Formula & Symmetry & Theory & Result \\
\hline
Zr$_{2}$Bi & Cmcm & r2SCAN & calculated band gap with SOC 0.00 eV \\
NaLaCu$_{2}$P$_{2}$ & P$\bar{3}$m1 & r2SCAN & unscreened Drude plasma energy 1.85 eV; lowest principal unscreened plasma frequency 1.39 eV; lowest bulk plasmon energy 0.56 eV; transparency window width above the plasmon energy 0.28 eV; total solar absorptance of an opaque surface 63 %; VLT (10 nm film) 38 % \\
BiRh$_{2}$Te$_{3}$ & P$\bar{3}$m1 & r²SCAN+rVV10 & nearest-neighbour bond length d(Rh–Te) 2.63 Å; nearest-neighbour bond length d(Bi–Rh) 2.74 Å \\
CaZrNbIr$_{2}$ & I$\bar{4}$m2 & r2SCAN & absolute value of the nuclear quadrupole coupling constant of zirconium 50.1 MHz; highest zero-field quadrupole resonance frequency of the Zr nuclei 15.0 MHz; electric field gradient V$_{zz}$ at Nb 8.35 ×10²¹ V/m²; η$_{Q}$(Nb) 0.00; absolute value of the nuclear quadrupole coupling constant of niobium 64.6 MHz; highest zero-field quadrupole resonance frequency of the Nb nuclei 10.8 MHz \\
Ho & Fm-3m & r2SCAN & elastic stiffness constant C$_{11}$ 57.0 GPa; elastic stiffness constant C$_{12}$ 32.4 GPa; elastic stiffness constant C$_{44}$ 32.3 GPa \\
Ti$_{2}$PtCu$_{2}$AuZn$_{2}$ & P$\bar{4}$m2 & r2SCAN & absolute value of the nuclear quadrupole coupling constant of zinc 2.67 MHz; highest zero-field quadrupole resonance frequency of the Zn nuclei 0.779 MHz \\
Rb$_{3}$LiPu$_{2}$S$_{6}$ & C2/m & HSE06 & calculated E$_{g}$^dir 1.77 eV \\
U2W3Si4 & P21/c & r2SCAN & DOS at the Fermi level 0.67 per eV per atom \\